According to PBE+D3(BJ), a (110)-oriented tetragonal silicon disulfide surface (I-42d, tetragonal) (6.0 Å film) has a calculated VBM–CBM gap of 2.26 eV.
According to DFT-r2SCAN, the (11-20) surface of TiNbC2 (R-3m) (6.2 Å film) has a surface energy σ of 3.56 J/m².
At the optB88-vdW level, a (11-20)-oriented Mg2Zn2S3Se surface (P3m1, trigonal) (5.9 Å film) (remark: doubtful: it includes the strain energy of another functional's geometry) shows a surface energy σ of 0.70 J/m².
At the SevenNet-0+D3(BJ) (machine-learned potential) level, selenium-site phosphorus (site 2 of 4) in Cd2SSe (Pm, monoclinic) (1 in 8) shows a substitution energy of 1.63 eV.